Computed values

[r²SCAN] Fe6Zn(0001) surface (#166): surface energy per unit area = 2.23 J m⁻²